{"compound": "Sc2Ir6C", "space_group": "Fm-3m", "method": "DFT-r2SCAN", "absorption of a small sphere in water (400 to 700 nm) [μm²/μm³]": 7.9, "absorption of a small sphere in water (700 to 1350 nm) [μm²/μm³]": 5.2}
{"compound": "K3Hg4", "space_group": "Immm", "method": "DFT-r2SCAN", "unscreened plasma energy of free electrons [eV]": 3.67, "least unscreened plasma energy over polarisations [eV]": 2.75, "lowest plasmon [eV]": 2.05, "width of clear window above plasmon [eV]": 0.00, "plasmonic quality −ε1/ε2 at 633 nm": 0.24, "sunlight absorbed by an opaque piece [%]": 45}
{"compound": "Hf4Fe4Si7", "space_group": "I4/mmm", "method": "DFT-r2SCAN", "remark": "metallic, and in good metals electrons carry most of the heat", "bulk over shear modulus": 1.37, "longitudinal sound speed [km/s]": 6.10, "transverse sound speed [km/s]": 3.71, "mean sound speed [km/s]": 4.10, "Debye temperature [K]": 506, "minimum lattice thermal conductivity [W/(m K)]": 1.3}
{"compound": "K6IBr3Cl2", "space_group": "C2/m", "method": "r²SCAN+rVV10", "distance to the next valence band [eV]": 0.11}